Σ43 (335)[1-10] symmetric tilt grain boundary in rock-salt MgO by r2SCAN → shortest Mg-Mg distance 2.56 Å, shortest Mg-O distance 1.94 Å, shortest O-O distance 2.60 Å